| Crystal | Symmetry | Method | Hole mass (harmonic mean over directions) [m_e] |
|---|---|---|---|
| MgZn3STe3 | R3m | DFT-LDA | 0.229 |
| thallium lead bromide (TlPbBr3) | R3c | r2SCAN meta-GGA | 0.440 |
| zinc indium aluminum selenide (Zn3InAlSe6) | R3 | r2SCAN meta-GGA | 0.518 |
| yttrium gallium phosphide (YGaP2) | P-4m2 | r2SCAN meta-GGA | 0.703 |